Formula; Case; Method; Remark; Result
gas-phase reaction Hf(OMe)4 + NH3 → Hf(NH2)(OMe)3 + MeOH; -; PBE0-D3(BJ); -; "magnitude of the transition state's imaginary frequency 677 cm-1; N-H distance in the transition state (breaking bond) 1.387 Å; Hf-O distance in the transition state (breaking bond) 2.228 Å; O-H distance in the transition state (forming bond) 1.126 Å; Hf-N distance in the transition state (forming bond) 2.232 Å"
the gas-phase reaction Zr(MeCp)Et3 → Zr(MeCp)HEt2 + C2H4; -; ωB97M-V; -; "magnitude of the transition state's imaginary frequency 222 cm-1; C-H distance in the transition state (breaking bond) 1.895 Å; Zr-C distance in the transition state (breaking bond) 2.577 Å; Zr-H distance in the transition state (forming bond) 1.896 Å"
gas-phase reaction Si(OMe)3(OEt) → Si(OH)(OMe)3 + C2H4; -; PBE0-D3(BJ); -; "magnitude of the transition state's imaginary frequency 1745 cm-1; C-H distance in the transition state (breaking bond) 1.309 Å; O-C distance in the transition state (breaking bond) 2.020 Å; O-H distance in the transition state (forming bond) 1.375 Å"
gas-phase reaction Se(NMe2)2 + NH3 → Se(NH2)(NMe2) + HNMe2; -; ωB97M-V; -; "magnitude of the transition state's imaginary frequency 212 cm-1; N-H distance in the transition state (breaking bond) 1.585 Å; Se-N distance in the transition state (breaking bond) 1.960 Å; N-H distance in the transition state (forming bond) 1.088 Å; Se-N distance in the transition state (forming bond) 2.255 Å"
the gas-phase reaction Zr(MeCp)2Me(OMe) + NH3 → Zr(MeCp)2Me(NH2) + MeOH; -; ωB97M-V; -; "magnitude of the transition state's imaginary frequency 201 cm-1; N-H distance in the transition state (breaking bond) 1.485 Å; Zr-O distance in the transition state (breaking bond) 2.288 Å; O-H distance in the transition state (forming bond) 1.060 Å; Zr-N distance in the transition state (forming bond) 2.321 Å"
the gas-phase reaction Si(NMe2)3(NiPr2) → SiH(NMe2)3 + iPrN=CMe2; -; PBE0-D3(BJ); -; "magnitude of the transition state's imaginary frequency 495 cm-1; C-H distance in the transition state (breaking bond) 1.865 Å; Si-N distance in the transition state (breaking bond) 2.016 Å; Si-H distance in the transition state (forming bond) 1.627 Å"
gas-phase reaction FeCp2 + H2O → FeCp(OH) + CpH; -; PBE0-D3(BJ); -; "magnitude of the transition state's imaginary frequency 1055 cm-1; O-H distance in the transition state (breaking bond) 1.314 Å; Fe-C distance in the transition state (breaking bond) 3.068 Å; C-H distance in the transition state (forming bond) 1.301 Å; Fe-O distance in the transition state (forming bond) 1.876 Å"
gas-phase reaction Hf(OMe)3(OtBu) → Hf(OH)(OMe)3 + Me2C=CH2; -; PBE0-D3(BJ); -; "magnitude of the transition state's imaginary frequency 1526 cm-1; C-H distance in the transition state (breaking bond) 1.252 Å; O-C distance in the transition state (breaking bond) 2.160 Å; O-H distance in the transition state (forming bond) 1.423 Å"
gas-phase reaction As(OEt)3 + NH3 → As(NH2)(OEt)2 + EtOH; -; PBE0-D3(BJ); -; "magnitude of the transition state's imaginary frequency 569 cm-1; N-H distance in the transition state (breaking bond) 1.139 Å; As-O distance in the transition state (breaking bond) 2.274 Å; O-H distance in the transition state (forming bond) 1.380 Å; As-N distance in the transition state (forming bond) 1.969 Å"
gas-phase reaction Sr(OtBu)2 → Sr(OH)(OtBu) + Me2C=CH2; -; PBE0-D3(BJ); -; "magnitude of the transition state's imaginary frequency 1111 cm-1; C-H distance in the transition state (breaking bond) 1.630 Å; O-C distance in the transition state (breaking bond) 1.524 Å; O-H distance in the transition state (forming bond) 1.096 Å"
gas-phase reaction Ga(OEt) → GaH + MeCHO; -; PBE0-D3(BJ); -; "magnitude of the transition state's imaginary frequency 91 cm-1; C-H distance in the transition state (breaking bond) 2.946 Å; Ga-O distance in the transition state (breaking bond) 2.477 Å; Ga-H distance in the transition state (forming bond) 1.698 Å"
gas-phase reaction AlCl2(OEt) → AlCl2(OH) + C2H4; -; PBE0-D3(BJ); -; "magnitude of the transition state's imaginary frequency 1805 cm-1; C-H distance in the transition state (breaking bond) 1.331 Å; O-C distance in the transition state (breaking bond) 1.972 Å; O-H distance in the transition state (forming bond) 1.326 Å"
gas-phase reaction SbBr3 + HF → SbFBr2 + HBr; -; PBE0-D3(BJ); -; "magnitude of the transition state's imaginary frequency 237 cm-1; F-H distance in the transition state (breaking bond) 1.108 Å; Sb-Br distance in the transition state (breaking bond) 2.964 Å; Br-H distance in the transition state (forming bond) 1.736 Å; Sb-F distance in the transition state (forming bond) 2.138 Å"
gas-phase reaction Ta(CH3)3Cl2 → Ta(CH2)(CH3)Cl2 + CH4; -; PBE0-D3(BJ); -; "magnitude of the transition state's imaginary frequency 1247 cm-1; C-H distance in the transition state (breaking bond) 1.532 Å; Ta-C distance in the transition state (breaking bond) 2.393 Å; C-H distance in the transition state (forming bond) 1.457 Å"
gas-phase reaction InH2(NEtMe) → InH + HNEtMe; -; PBE0-D3(BJ); -; "magnitude of the transition state's imaginary frequency 1223 cm-1; In-H distance in the transition state (breaking bond) 1.771 Å; In-N distance in the transition state (breaking bond) 2.232 Å; N-H distance in the transition state (forming bond) 1.680 Å"
gas-phase reaction Rh(EtCp)(cod) → RhH(cod) + cyclo[C(CHCH3)CHCHCHCH]; cod: 1,5-cyclooctadiene; PBE0-D3(BJ); -; "magnitude of the transition state's imaginary frequency 1144 cm-1; C-H distance in the transition state (breaking bond) 1.788 Å; Rh-C distance in the transition state (breaking bond) 2.146 Å; Rh-H distance in the transition state (forming bond) 1.847 Å"
gas-phase reaction Zr(nPr)4 → ZrH(nPr)3 + propene; -; ωB97M-V; -; "magnitude of the transition state's imaginary frequency 209 cm-1; C-H distance in the transition state (breaking bond) 1.927 Å; Zr-C distance in the transition state (breaking bond) 2.502 Å; Zr-H distance in the transition state (forming bond) 1.881 Å"
gas-phase reaction Ni(acac)2 → Ni(acac)(CH3) + CH3C(O)CHCO; acac: acetylacetonate; PBE0-D3(BJ); "a ground state's spin is unsure; a bond opens before this saddle, over an unknown barrier"; "magnitude of the transition state's imaginary frequency 307 cm-1; C-C distance in the transition state (breaking bond) 1.958 Å; Ni-O distance in the transition state (breaking bond) 2.933 Å; Ni-C distance in the transition state (forming bond) 2.011 Å"
gas-phase reaction OsCp2 + NH3 → OsCp(NH2) + CpH; -; PBE0-D3(BJ); -; "magnitude of the transition state's imaginary frequency 1093 cm-1; N-H distance in the transition state (breaking bond) 1.430 Å; Os-C distance in the transition state (breaking bond) 2.966 Å; C-H distance in the transition state (forming bond) 1.282 Å; Os-N distance in the transition state (forming bond) 2.058 Å"
gas-phase reaction P(OEt)3 + H2O → P(OH)(OEt)2 + EtOH; -; PBE0-D3(BJ); -; "magnitude of the transition state's imaginary frequency 215 cm-1; O-H distance in the transition state (breaking bond) 1.528 Å; P-O distance in the transition state (breaking bond) 2.094 Å; O-H distance in the transition state (forming bond) 1.012 Å; P-O distance in the transition state (forming bond) 1.995 Å"
gas-phase reaction SnMe3(tBu) → SnHMe3 + Me2C=CH2; -; PBE0-D3(BJ); -; "magnitude of the transition state's imaginary frequency 867 cm-1; C-H distance in the transition state (breaking bond) 1.788 Å; Sn-C distance in the transition state (breaking bond) 2.490 Å; Sn-H distance in the transition state (forming bond) 1.967 Å"
gas-phase reaction SiH3(NMe2) → SiH(NMe2) + H2; -; PBE0-D3(BJ); -; "magnitude of the transition state's imaginary frequency 1230 cm-1; shortest Si-H distance in the transition state (breaking bond) 1.523 Å; longest Si-H distance in the transition state (breaking bond) 1.685 Å; H-H distance in the transition state (forming bond) 1.170 Å"
gas-phase reaction PH2(tBu) + H2O → PH(tBu)(OH) + H2; -; PBE0-D3(BJ); -; "magnitude of the transition state's imaginary frequency 1297 cm-1; O-H distance in the transition state (breaking bond) 1.116 Å; P-H distance in the transition state (breaking bond) 1.807 Å; H-H distance in the transition state (forming bond) 1.142 Å; P-O distance in the transition state (forming bond) 1.928 Å"
gas-phase reaction W(OiPr)6 + H2O → W(OH)(OiPr)5 + iPrOH; -; PBE0-D3(BJ); -; "magnitude of the transition state's imaginary frequency 593 cm-1; O-H distance in the transition state (breaking bond) 1.158 Å; W-O distance in the transition state (breaking bond) 2.216 Å; O-H distance in the transition state (forming bond) 1.205 Å; W-O distance in the transition state (forming bond) 2.257 Å"